Computed values

[DFT (PBEsol)] KSnPBr2 in No. 187 (remark: doubtful): average DOS within approximately ±0.2 eV of the Fermi level = 0.561 states/eV per atom